Sc3NiC4 in Immm by r2SCAN+rVV10, from the Fermi surface → mean plasma frequency 2.65 eV
K4SbTe7 in P-4m2 by r2SCAN+rVV10, from the Fermi surface → mean plasma frequency 6.62 eV
BaGe6 in Cmcm by r2SCAN+rVV10, from the Fermi surface → mean plasma frequency 4.46 eV
Th3Pd5 in P-62m by r2SCAN, from the Fermi surface → mean plasma frequency 3.37 eV
Ta6NbAl in I2_12_12_1 by r2SCAN, from the Fermi surface → mean plasma frequency 2.50 eV
Sr3Hg2 in P4/mbm by r2SCAN+rVV10, from the Fermi surface → mean plasma frequency 2.90 eV
KYNi3As3O in P4/nmm by r2SCAN, from the Fermi surface → mean plasma frequency 4.31 eV
Zr5ZnSb3 in P6_3/mcm by r2SCAN, from the Fermi surface → mean plasma frequency 2.46 eV
Ti7C4O4 in P-3m1 by r2SCAN+rVV10, from the Fermi surface → mean plasma frequency 3.42 eV
Ti4SnN3 in P6_3/mmc by r2SCAN, from the Fermi surface → mean plasma frequency 3.77 eV
Ni2SbTe2 in R-3m by r2SCAN+rVV10, from the Fermi surface → mean plasma frequency 6.03 eV
Li3Y4Ir2I6 in Pm by r2SCAN+rVV10, from the Fermi surface → mean plasma frequency 2.06 eV
BaGe3 in P6_3/mmc by r2SCAN, from the Fermi surface → mean plasma frequency 5.83 eV
Li5Al6F4 in P-3m1 by r2SCAN+rVV10, from the Fermi surface → mean plasma frequency 6.06 eV
NbPb4Se2 in P3m1 by PBEsol, from the Fermi surface → mean plasma frequency 5.17 eV
SrPdP in P6_3/mmc by r2SCAN, from the Fermi surface → mean plasma frequency 4.80 eV
Ta2BCl2 in P-3m1 by r2SCAN+rVV10, from the Fermi surface → mean plasma frequency 4.25 eV
CsPd6B2 in P-31m by r2SCAN, from the Fermi surface → mean plasma frequency 4.85 eV
NdCo2Ru2B4 in P-4 by r2SCAN+rVV10, from the Fermi surface → mean plasma frequency 1.80 eV
SrSnP in P4/nmm by r2SCAN+rVV10, from the Fermi surface → mean plasma frequency 4.15 eV
BaAu2Sb2 in P4/nmm by r2SCAN, from the Fermi surface → mean plasma frequency 4.22 eV
Sc2ZrReC4 in Immm by r2SCAN+rVV10, from the Fermi surface → mean plasma frequency 3.74 eV
SrInN in P4/nmm by PBEsol, from the Fermi surface → mean plasma frequency 3.77 eV
Ta2V3Ga in R-3m by r2SCAN, from the Fermi surface → mean plasma frequency 3.80 eV
Mn2AuZn in Fm-3m by r2SCAN, from the Fermi surface → mean plasma frequency 5.67 eV
Y2Tl2N in P-3m1 by r2SCAN+rVV10, from the Fermi surface → mean plasma frequency 4.11 eV
LuCoSi in Pnma by r2SCAN, from the Fermi surface → mean plasma frequency 2.55 eV
PaRuSn in F-43m by r2SCAN, from the Fermi surface → mean plasma frequency 2.97 eV
CsPd5BiS2 in P4/mmm by PBEsol, from the Fermi surface → mean plasma frequency 3.65 eV
NaPd3O4 in Pm-3n by r2SCAN, from the Fermi surface → mean plasma frequency 2.96 eV
CsCu2Ti2Te8 in Cm by r2SCAN+rVV10, from the Fermi surface → mean plasma frequency 2.44 eV
LaAuGe in P6_3mc by r2SCAN+rVV10, from the Fermi surface → mean plasma frequency 1.46 eV